Calculated properties

amorphous HfO2 with 6.7 OH/nm², reaction GeCl4 → GeCl3* + Cl*, supercell area of 1.19 nm² / ωB97M-V//r2SCAN+rVV10 (remark: not checked against measurements; one patch of a glass that a learned potential made) / final-state energy with products adsorbed, relative to reactants at infinite separation -1.50 eV
W (110), bare, reaction Ru(tmm)(CO)3 → C7H5O3Ru* + H* (by C-H scission; Ru(tmm)(CO)3 = tricarbonyl(trimethylenemethane)ruthenium) at a full inhibitor layer of aniline (bound by aniline → C6H6N* + ½ H2; 2.7 per nm²), supercell area of 1.48 nm² / rev-vdW-DF2//r2SCAN+rVV10 (remark: not checked against measurements) / final-state energy with products adsorbed, relative to reactants at infinite separation 0.51 eV
amorphous SiO2 with 4.1 OH/nm², reaction O-H* + Ru(EtCp)2 → O-Ru(EtCp)* + EtCpH (Ru(EtCp)2 = bis(ethylcyclopentadienyl)ruthenium) at a full inhibitor layer of (dimethylamino)dimethyl(3,3,3-trifluoropropyl)silane (bound by SiMe2(C2H4CF3)(NMe2) + H* → SiC5H10F3* + C2H7N; 2.1 per nm²), less one molecule per cell,, supercell area of 1.45 nm² / optB88-vdW//r2SCAN+rVV10 (remark: not checked against measurements; one patch of a glass that a learned potential made; the slab has a lower form) / final-state energy with products adsorbed, relative to reactants at infinite separation -0.15 eV / ΔEr for non-interacting reactants going to non-interacting products 1.37 eV
Co (0001), bare, reaction Co(CO)3(NO) → Co(CO)2(NO)* + CO*, supercell area of 0.84 nm² / optB88-vdW//r2SCAN+rVV10 (remark: not checked against measurements) / final-state energy with products adsorbed, relative to reactants at infinite separation -2.52 eV
(2×2)-O/Ru(0001) with 1/4 ML of O at hcp sites, reaction MoO2Cl2 → MoO2Cl* + Cl* at a full inhibitor layer of butanethiol (bound by BuSH → C4H9S* + ½ H2; 5.7 per nm²), supercell area of 1.76 nm² / rev-vdW-DF2//r2SCAN+rVV10 (remark: not checked against measurements; the inhibitors move aside, over an unknown barrier) / final-state energy with products adsorbed, relative to reactants at infinite separation 1.00 eV
TiN(111), with a full layer of O in the places of the next N, and H on one O in three, reaction O-H* + Hf(MeCp)2Me(OMe) → O-Hf(MeCp)2(OMe)* + CH4 (Hf(MeCp)2Me(OMe) = methoxo(methyl)bis(methylcyclopentadienyl)hafnium), 1.62 nm² cell / rev-vdW-DF2//r2SCAN+rVV10 (remark: not checked against measurements) / final-state energy with products adsorbed, relative to reactants at infinite separation -1.79 eV / ΔEr for non-interacting reactants going to non-interacting products -1.58 eV / gaseous product desorption energy 0.21 eV
Mo native oxide, modeled as a-MoO3 with 4.1 OH/nm², reaction MoCl5 → MoCl4* + Cl* at a full inhibitor layer of butylphosphonic acid (bound by BuPO3H2 + OH* → PC4H10O3* + H2O; 3.4 per nm²), less one molecule per cell,, supercell area of 1.46 nm² / rev-vdW-DF2//r2SCAN+rVV10 (remark: not checked against measurements; a product has no bond to the surface, and might desorb; a surface atom is drawn up, over an unknown barrier; its electronic state is in doubt; may be too low, as electrons probably enter the slab's coarsely sampled conduction band; one patch of a glass that a learned potential made; the reference layer relaxed to a lower form) / final-state energy with products adsorbed, relative to reactants at infinite separation -0.55 eV
a-Al2O3 (7.2 OH nm⁻²) bearing Ru(chd)(CO)2* from Ru(chd)(CO)3 → Ru(chd)(CO)2* + CO, reaction Ru(chd)(CO)2* + H2 → Ru(chd)(CO)2(H2) (which leaves the surface), supercell area of 1.11 nm² / r2SCAN+rVV10 (remark: not checked against measurements; one patch of a glass that a learned potential made; the slab has a lower form) / final-state energy with products adsorbed, relative to reactants at infinite separation 0.07 eV / ΔEr for non-interacting reactants going to non-interacting products 0.87 eV / gaseous product desorption energy 0.80 eV
amorphous Si2N2O with surface coverages of 1.7 nm⁻² for NH2, 3.4 nm⁻² for OH and 3.4 nm⁻² for NH, reaction O-H* + Hf(OtBu)4 → O-Hf(OtBu)3* + tBuOH (Hf(OtBu)4 = tetrakis(tert-butoxo)hafnium), supercell area of 1.18 nm² / ωB97M-V//r2SCAN+rVV10 (remark: not checked against measurements; its edge-sharing tetrahedra may be unusually reactive; one patch of a glass that a learned potential made; the slab has a lower form) / final-state energy with products adsorbed, relative to reactants at infinite separation -1.47 eV / ΔEr for non-interacting reactants going to non-interacting products -1.08 eV / ΔE_rxn (separated reactants → separated products, surface annealed) -1.25 eV / gaseous product desorption energy 0.39 eV
Si-H/NH-terminated β-Si3N4(0001) (6.0 and 6.0 nm⁻², respectively), reaction Si-H* + Ru(dmbd)(CO)3 → Si-Ru(CO)3(dmbd·H)* (Ru(dmbd)(CO)3 = tricarbonyl(2,3-dimethylbutadiene)ruthenium), supercell area of 1.50 nm² / HSE06-D3(BJ)//r2SCAN+rVV10 (remark: not checked against measurements) / final-state energy with products adsorbed, relative to reactants at infinite separation 0.38 eV
wurtzite CoO(0001) with 5.7 bridging OH per nm² (a model of cobalt's native oxide), reaction Ru(EtCp)2 → C14H17Ru* + H* (by C-H scission, and then H2O leaves to the gas; Ru(EtCp)2 = bis(ethylcyclopentadienyl)ruthenium) at a full inhibitor layer of 3-hexyne (bound by hexyne + H* → C6H11*; 2.8 per nm²), 1.40 nm² cell / rev-vdW-DF2//r2SCAN+rVV10 (remark: not checked against measurements; this method nearly closes the oxide's gap) / final-state energy with products adsorbed, relative to reactants at infinite separation 1.42 eV / ΔEr for non-interacting reactants going to non-interacting products 1.85 eV
H/Si(100)-(2×1) at one H per dimer atom, reaction Si-H* + SnCl4 → Si-SnCl3* + HCl, supercell area of 1.18 nm² / HSE06-D3(BJ)//r2SCAN+rVV10 (remark: not checked against measurements) / final-state energy with products adsorbed, relative to reactants at infinite separation -0.89 eV / gaseous product desorption energy 0.27 eV
bare (110) face of NiAl, reaction Hf(MeCp)2Me(OMe) → Hf(MeCp)2(OMe)* + Me* (Hf(MeCp)2Me(OMe) = methoxo(methyl)bis(methylcyclopentadienyl)hafnium), supercell area of 0.92 nm² / optB88-vdW//r2SCAN+rVV10 (remark: not checked against measurements) / ΔE, separated reactants → adsorbed products, annealed surface -0.95 eV
amorphous Ta2O5 with 4.7 OH per nm², carrying the product of Mo(cht)(CO)3 → Mo(cht)(CO)2* + CO, reaction Mo(cht)(CO)2* + H2 → MoH(CO)2(cht·H)* (with further changes of bonds), 1.27 nm² cell / rev-vdW-DF2//r2SCAN+rVV10 (remark: not checked against measurements; one patch of a glass that a learned potential made; other bonds change too; the slab has a lower form) / final-state energy with products adsorbed, relative to reactants at infinite separation 0.50 eV
NiSi(010) without adsorbates, in the Pnma convention that takes b as the shortest axis, reaction C4H9S* → C4H9* + S* at a full inhibitor layer of butanethiol (bound by BuSH → C4H9S* + H*; 4.4 per nm²), supercell area of 1.13 nm² / optB88-vdW//r2SCAN+rVV10 (remark: r2SCAN+rVV10 missed its lab check on layers' densities and losses; the products may lie far above their lowest places; the slab has a lower form) / E_rxn, adsorbed final state 0.03 eV
AlN(0001), with NH2 on three in four of the top Al atoms and NH3 on the rest, carrying the product of Ru(chd)(CO)3 → Ru(chd)(CO)2* + CO, reaction Ru(chd)(CO)2* + H2 → Ru(chd)(CO)2(H2) (which leaves the surface), supercell area of 1.00 nm² / HSE06-D3(BJ)//r2SCAN+rVV10 (remark: not checked against measurements; the polar slab has an unscreened field; the surface rearranged as it relaxed) / ΔEr for non-interacting reactants going to non-interacting products -0.32 eV
Cu (100), bare, reaction [C4H9S]* + HfCl4 → Cl* + [C4H9S]HfCl3 at a full inhibitor layer of butanethiol (bound by BuSH → C4H9S* + ½ H2; 5.9 per nm²), supercell area of 1.01 nm² / optB88-vdW//r2SCAN+rVV10 (remark: not checked against measurements) / ΔEr for non-interacting reactants going to non-interacting products 0.78 eV
disordered RuO2 on Ru(0001) with an OH density of 3.8 nm⁻² (ruthenium native-oxide model), reaction MoO2Br2 → MoO2Br* + Br*, supercell area of 1.57 nm² / optB88-vdW//r2SCAN+rVV10 (remark: not checked against measurements; its electronic state is in doubt; one patch of a glass that a learned potential made) / final-state energy with products adsorbed, relative to reactants at infinite separation -1.09 eV
amorphous WO3 with 4.1 OH per nm² (a model of tungsten's native oxide), reaction C4H10O3P* + H2 → BuPO3H2 + H* at a full inhibitor layer of butylphosphonic acid (bound by BuPO3H2 + OH* → PC4H10O3* + H2O; 1.4 per nm²), 1.46 nm² cell / ωB97M-V//r2SCAN+rVV10 (remark: r2SCAN+rVV10 missed its lab check on layers' densities and losses; one patch of a glass that a learned potential made; other bonds change too) / ΔEr for non-interacting reactants going to non-interacting products 2.27 eV / gaseous product desorption energy 1.22 eV
Mo (110), bare, reaction C4H9S* + H2 → BuSH + H* at a full inhibitor layer of butanethiol (bound by BuSH → C4H9S* + ½ H2; 5.9 per nm²), supercell area of 1.54 nm² / optB88-vdW//r2SCAN+rVV10 (remark: r2SCAN+rVV10 missed its lab check on layers' densities and losses) / ΔEr for non-interacting reactants going to non-interacting products 2.00 eV
H/Ge(100)-(2×1) at one H per dimer atom, reaction Ge-H* + Si2H6 → Ge-SiH3* + SiH4, supercell area of 1.28 nm² / HSE06-D3(BJ)//r2SCAN+rVV10 (remark: not checked against measurements; other bonds change too) / final-state energy with products adsorbed, relative to reactants at infinite separation -0.72 eV / ΔEr for non-interacting reactants going to non-interacting products -0.50 eV / gaseous product desorption energy 0.22 eV
Si0.5Ge0.5(100)-(2×1):H (1 H per dimer atom), reaction Si-H* + RuO4 → Si-(RuO4·H)*, supercell area of 1.22 nm² / HSE06-D3(BJ)//r2SCAN+rVV10 (remark: not checked against measurements; one random arrangement of the alloy) / final-state energy with products adsorbed, relative to reactants at infinite separation -3.63 eV
amorphous InGaZnO4 with 6.9 OH per nm², reaction O-H* + RuO4 → O-RuO3(OH)*, 1.16 nm² cell / optB88-vdW//r2SCAN+rVV10 (remark: not checked against measurements; its electronic state is in doubt; one patch of a glass that a learned potential made; the slab has a lower form) / final-state energy with products adsorbed, relative to reactants at infinite separation -0.04 eV
Pt (111), bare, reaction C2H3O2* → C2H2O + HO* at a full inhibitor layer of acetic acid (bound by AcOH → C2H3O2* + ½ H2; 7.2 per nm²), supercell area of 1.67 nm² / r2SCAN+rVV10 (remark: this method missed its lab check on layers' densities and losses; other bonds change too; the products may lie far above their lowest places) / E_rxn, adsorbed final state 2.21 eV